{"compound": "MnNb₃₆Si₂₃", "space_group": "Pmm2, no. 25", "system": "treated as non-magnetic", "method": "r2SCAN", "density [g/cm3]": 7.06, "cohesive energy [eV atom⁻¹]": 6.37, "D(E_F) [per eV per atom]": 0.562}
{"compound": "alpha′-CoFe", "method": "OFR2", "density [g/cm3]": 8.57, "D(E_F) [per eV per atom]": 0.63, "expt.": "density = 8.23 g/cm³ (wairauite, calculated from X-ray cell)"}
{"compound": "elpasolite CLLC", "space_group": "Fm3̄m, no. 225", "method": "r2SCAN+rVV10", "density [g/cm3]": 3.47, "energy relative to competing phases [meV per atom]": 14, "cohesive energy [eV atom⁻¹]": 4.06, "expt.": "Cs2LiLaCl6 (elpasolite, Fm-3m): density = 3.3 g/cm³ (single crystal, Ce-doped)"}
{"compound": "Al₄Mo", "space_group": "Cm, no. 8", "method": "r2SCAN, from the elastic constants", "polycrystalline longitudinal sound velocity [km s⁻¹]": 7.28, "shear-wave speed in the polycrystal [km s⁻¹]": 4.34, "Debye characteristic temperature from elastic data [K]": 567}
{"compound": "Mo₂ScO₆", "space_group": "P2₁/c, no. 14", "method": "r2SCAN", "maximum atomic magnetic moment μ_max [μ_B]": 0.14, "saturation magnetization [T]": 0.06, "unsigned degree of spin polarisation at E_F [%]": 2}
{"compound": "antiperovskite Ni₃MgC(110) slab", "method": "r2SCAN", "vacuum work function [eV]": 4.4}
{"compound": "Ga₂Nb₅Sb(211) slab", "space_group": "I4/mcm, no. 140", "method": "r2SCAN", "surface energy [J/m2]": 2.2}
{"compound": "defect chalcopyrite manganese thiogallate", "method": "r2SCAN", "E_f [eV atom⁻¹]": -0.9}
{"compound": "ErSmO₃", "space_group": "Pnma, no. 62", "method": "r2SCAN+rVV10", "E_f [eV atom⁻¹]": -3.9}
{"compound": "AgCo₆Y₁₂", "space_group": "Im3̄, no. 204", "method": "r2SCAN", "magnetization M [Bohr magnetons per atom]": 0.0}
{"compound": "Ga₁₁VNb₁₈", "space_group": "C2, no. 5", "system": "dilute solid solution of vanadium", "method": "r2SCAN", "remark": "with the V on Nb", "impurity solution enthalpy [eV]": 0.06, "enthalpy of solution of the dopant at saturation [eV]": 0.35, "volume change per dopant atom [Å^3]": -3.5, "E_b (solute–vacancy) [eV]": 0.21}
{"compound": "Al₅FeMn₄", "space_group": "P4/mmm, no. 123", "method": "r2SCAN", "E_f [eV atom⁻¹]": -0.3}